Calculated properties

Crystal, Symmetry, System, Theory, Result
Li2YScSe2S2, P2/m, -, HSE06, calculated VBM–CBM gap 2.42 eV
Ca2RhCuGa, No. 44, at 0.5 GPa, HSE06, average volume per atom 20.9 A^3/atom
LaPd2Au, No. 123, -, HSE06, lowest optical phonon frequency at Γ (imaginary shown as negative) 69.93 1/cm
TiMo5Ge2, No. 115, -, PBEsol+DMFT, largest long-lived d-shell local moment in the paramagnetic state 0.051 μB; maximum equal-time d-shell moment 1.750 μB; quasiparticle mass renormalization 1.107